* Ta4MoCr in P4/mmm, (110) surface, 11.2 Å film: vdW-DF3-opt1 (remark: doubtful: it includes the strain energy of another functional's geometry) specific surface energy 2.80 J m-2
* Sn4Cu3Au (10-10) surface in P-3m1, no. 164, 7.2 Å thick film: PBEsol specific surface energy 0.91 J m-2
* Ge2Si (001) surface in P21, no. 4, 11.7 Å layer with hydrogen surface passivation: r²SCAN surface energy referenced to the bulk and molecular H2 0.337 J m-2
* In3Sc2La (101) surface in P4/mmm, no. 123, 10.3 Å thick film: v2-sregTM work function φ 3.55 eV
* YNiP in P63/mmc: PBEsol density of states within about 0.4 eV of the Fermi energy 0.473 states/eV per atom
* Co3PtNi2 in C2/m: PET-OMat-S (machine-learned potential) V/N 11.8 Å³ per atom
* Mg4ScZn5 in P4/mmm, (110) surface, 4.6 Å film: AM05 (remark: doubtful: the cells may differ in a second way, such as a distortion that only some of them made, so their differences needn't come from the stated change) density of states within about 0.2 eV of the Fermi energy 0.418 states/eV per atom
* Sr4ZnIn, (110) film, about 8 Å thick, with Ga for the outermost In: HSE12+SOC work function φ 2.80 eV